Calculated properties

At the DFT-r2SCAN level, CdTe2 (Pa-3) (temperature: 600, carriers: holes, doping: 19) shows a ratio of the maximum p-type power factor along the best axis to the worst-axis power factor at the same carrier concentration (AMSET, 600 K) of 1.0, a dimensionless figure of merit at 600 K, optimized over hole concentration, for an assumed phonon thermal conductivity of 0.85, a DP constant for holes of 2.7 eV and an ion-clamped dielectric constant passed to AMSET of 12.6.